scheelite CaWO₄, under an applied pressure of 6 GPa by HSE => lattice constant a 5.162 Å, c lattice constant 11.09 Å, density 6.471 g/cm3, average nearest-neighbor distance 1.879 Å, minimum first-shell distance around O 1.776 Å, distance from oxygen to the furthest atom in its first coordination sphere 1.776 Å [lab value: CaWO4 (scheelite, I41/a) at ambient pressure: a = 5.246, c = 11.349 Å, density 6 g/cm³ (specific gravity)]
ZrCoAs [F-43m], +1.2% biaxial strain in the (001) plane by SCAN0 => computed band gap 2.67 eV